rhombohedral Hf₆O [R-3] was studied in DFT-r2SCAN, where its absorption of a small sphere in water (400 to 700 nm) equals 13 μm²/μm³ and its absorption of a small sphere in water (700 to 1350 nm) equals 4.3 μm²/μm³.

Within DFT-r2SCAN, orthorhombic Al₄CoSr [Pmma] is found to have an absorption of a small sphere in water (400 to 700 nm) of 13 μm²/μm³ and an absorption of a small sphere in water (700 to 1350 nm) of 4.2 μm²/μm³.

monoclinic ZrCu₂Te₂Se [C2/m] was studied in DFT-r2SCAN, where its absorption of a small sphere in water (400 to 700 nm) equals 11 μm²/μm³ and its absorption of a small sphere in water (700 to 1350 nm) equals 2.7 μm²/μm³.

monoclinic V₄NbN₂ [C2/m] was studied in DFT-r2SCAN, where its absorption of a small sphere in water (400 to 700 nm) equals 11 μm²/μm³ and its absorption of a small sphere in water (700 to 1350 nm) equals 4.1 μm²/μm³.

monoclinic W₅V₄ [C2/m] was studied in DFT-r2SCAN, where its absorption of a small sphere in water (400 to 700 nm) equals 11 μm²/μm³ and its absorption of a small sphere in water (700 to 1350 nm) equals 4.3 μm²/μm³.

RhIrPd [P-3m1] was studied in DFT-r2SCAN, where its absorption of a small sphere in water (400 to 700 nm) equals 7.7 μm²/μm³ and its absorption of a small sphere in water (700 to 1350 nm) equals 1.5 μm²/μm³.

tetragonal MoW [P4/nmm] was studied in DFT-r2SCAN, where its absorption of a small sphere in water (400 to 700 nm) equals 9.5 μm²/μm³ and its absorption of a small sphere in water (700 to 1350 nm) equals 5.0 μm²/μm³.

Within DFT-r2SCAN, monoclinic In₅Pt₂Ca₄ [P2/m] is found to have an absorption of a small sphere in water (400 to 700 nm) of 26 μm²/μm³ and an absorption of a small sphere in water (700 to 1350 nm) of 5.2 μm²/μm³.

tetragonal AlPd₁₄Mg [P4/mmm] was studied in DFT-r2SCAN, where its absorption of a small sphere in water (400 to 700 nm) equals 17 μm²/μm³ and its absorption of a small sphere in water (700 to 1350 nm) equals 3.5 μm²/μm³.

Within DFT-r2SCAN, tetragonal TlPd₆Sc [P4/mmm] is found to have an absorption of a small sphere in water (400 to 700 nm) of 12 μm²/μm³ and an absorption of a small sphere in water (700 to 1350 nm) of 4.1 μm²/μm³.

tetragonal Sn₃RuBa [I4mm] was studied in DFT-r2SCAN, where its absorption of a small sphere in water (400 to 700 nm) equals 18 μm²/μm³ and its absorption of a small sphere in water (700 to 1350 nm) equals 5.5 μm²/μm³.

Within DFT-r2SCAN, cubic InPtNi₄ [F-43m] is found to have an absorption of a small sphere in water (400 to 700 nm) of 18 μm²/μm³ and an absorption of a small sphere in water (700 to 1350 nm) of 4.4 μm²/μm³.

Within DFT-r2SCAN, Heusler GaNbRu₂ [Fm-3m] is found to have an absorption of a small sphere in water (400 to 700 nm) of 4.0 μm²/μm³ and an absorption of a small sphere in water (700 to 1350 nm) of 1.4 μm²/μm³.

Within DFT-r2SCAN, tetragonal Zr₃HfSb₂ [P-4m2] is found to have an absorption of a small sphere in water (400 to 700 nm) of 15 μm²/μm³ and an absorption of a small sphere in water (700 to 1350 nm) of 6.2 μm²/μm³.

tetragonal TlPd₂Li₄Ge [P-4m2] was studied in DFT-r2SCAN, where its absorption of a small sphere in water (400 to 700 nm) equals 46 μm²/μm³ and its absorption of a small sphere in water (700 to 1350 nm) equals 2.0 μm²/μm³.

Within DFT-r2SCAN, La6Ag5Al [Cmmm] is found to have an absorption of a small sphere in water (400 to 700 nm) of 25 μm²/μm³ and an absorption of a small sphere in water (700 to 1350 nm) of 6.3 μm²/μm³.

orthorhombic Zn₃PdLa₂ [Fmmm] was studied in DFT-r2SCAN, where its absorption of a small sphere in water (400 to 700 nm) equals 29 μm²/μm³ and its absorption of a small sphere in water (700 to 1350 nm) equals 3.8 μm²/μm³.

Within DFT-r2SCAN, Bi2InS4 [Pbam] is found to have an absorption of a small sphere in water (400 to 700 nm) of 6.0 μm²/μm³ and an absorption of a small sphere in water (700 to 1350 nm) of 6.2 μm²/μm³.

Within DFT-r2SCAN, tetragonal Sn₂AuRhLa [P4/nmm] is found to have an absorption of a small sphere in water (400 to 700 nm) of 21 μm²/μm³ and an absorption of a small sphere in water (700 to 1350 nm) of 7.1 μm²/μm³.

Within DFT-r2SCAN, hexagonal Ti₅Si₃B [P6₃/mcm] is found to have an absorption of a small sphere in water (400 to 700 nm) of 14 μm²/μm³ and an absorption of a small sphere in water (700 to 1350 nm) of 5.6 μm²/μm³.

Within DFT-r2SCAN, tetragonal In₂Mg₆Ba [P4/mmm] is found to have an absorption of a small sphere in water (400 to 700 nm) of 14 μm²/μm³ and an absorption of a small sphere in water (700 to 1350 nm) of 3.4 μm²/μm³.

Within DFT-r2SCAN, tetragonal Au₃Ag₂ [P4/m] is found to have an absorption of a small sphere in water (400 to 700 nm) of 35 μm²/μm³ and an absorption of a small sphere in water (700 to 1350 nm) of 0.83 μm²/μm³.

Mg2Ag6Zn3 [C2/m] was studied in DFT-r2SCAN, where its absorption of a small sphere in water (400 to 700 nm) equals 16 μm²/μm³ and its absorption of a small sphere in water (700 to 1350 nm) equals 2.3 μm²/μm³.

Within DFT-r2SCAN, orthorhombic AlIrZr [Amm2] is found to have an absorption of a small sphere in water (400 to 700 nm) of 14 μm²/μm³ and an absorption of a small sphere in water (700 to 1350 nm) of 4.5 μm²/μm³.

ScAuIn2 [P4/mmm] was studied in DFT-r2SCAN, where its absorption of a small sphere in water (400 to 700 nm) equals 15 μm²/μm³ and its absorption of a small sphere in water (700 to 1350 nm) equals 5.3 μm²/μm³.

Within DFT-r2SCAN, orthorhombic RhLa₂N₃ [Immm] is found to have an absorption of a small sphere in water (400 to 700 nm) of 16 μm²/μm³ and an absorption of a small sphere in water (700 to 1350 nm) of 7.3 μm²/μm³.

Within DFT-r2SCAN, La2PtCu3Ga4 [P-4m2] is found to have an absorption of a small sphere in water (400 to 700 nm) of 25 μm²/μm³ and an absorption of a small sphere in water (700 to 1350 nm) of 5.2 μm²/μm³.

triclinic Ga₂Au₂Cu₅ [P-1] was studied in DFT-r2SCAN, where its absorption of a small sphere in water (400 to 700 nm) equals 17 μm²/μm³ and its absorption of a small sphere in water (700 to 1350 nm) equals 3.2 μm²/μm³.

Within DFT-r2SCAN, NbVWMo [F-43m] is found to have an absorption of a small sphere in water (400 to 700 nm) of 11 μm²/μm³ and an absorption of a small sphere in water (700 to 1350 nm) of 4.3 μm²/μm³.

cubic NbZrSr₂O₆ [Fm-3m] was studied in DFT-r2SCAN, where its absorption of a small sphere in water (400 to 700 nm) equals 2.9 μm²/μm³ and its absorption of a small sphere in water (700 to 1350 nm) equals 37 μm²/μm³.

Within DFT-r2SCAN, orthorhombic Al₃Co₂La₅ [Cmcm] is found to have an absorption of a small sphere in water (400 to 700 nm) of 16 μm²/μm³ and an absorption of a small sphere in water (700 to 1350 nm) of 4.5 μm²/μm³.

tetragonal PdCrTi₂ [P4/mmm] was studied in DFT-r2SCAN, where its absorption of a small sphere in water (400 to 700 nm) equals 11 μm²/μm³ and its absorption of a small sphere in water (700 to 1350 nm) equals 4.6 μm²/μm³.